DFT results

TiVNb₂O₈ in Immm, #71; PBE; volume: 11.3 Å³ per atom
GeSiN₂O in P2₁, #4; PBE0@PBE; theoretical smallest direct gap: 6.039 eV
W2MoGe2Si4 in Imm2; PBE; volume: 14.2 Å³ per atom
GeAs2-type SiP₂, 2D form, thickness 1 layer; r²SCAN+D3(BJ); ionization energy: 5.88 eV
α-cristobalite SiO₂ in P4₃2₁2, #96, (001) slab, 15.5 Å thin film; PBEsol; electron affinity: 3.99 eV; vs experimental value: SiO2 (amorphous): electron affinity 0.9 eV (298 K)
ordered Al₀.₂₅Ga₀.₇₅N in Pm-3m, #221; r2SCAN; energy of mixing from AlN and GaN in the Fm-3m structure: 28.55 meV/atom
NbSeSBr2 in P-1, sheet, 1 layer; PBE+D3(BJ); electron affinity: 3.76 eV
ordered Si₀.₁₂₅Ge₀.₈₇₅ in Cmm2, #35, neutral H at an interstitial site, -1% biaxial strain in the (110) plane, 32-atom supercell; PBEsol; theoretical gap between filled and empty levels: 0.000 eV